DFT results

Al₆Mn₃Nb₂V (Imm2) was studied in LAK (remark: doubtful: it includes the strain energy of another functional's geometry), where its formation energy referenced to the F4̄3m phases of VMnAl₂ and NbMnAl₂ equals 1.941 meV atom⁻¹.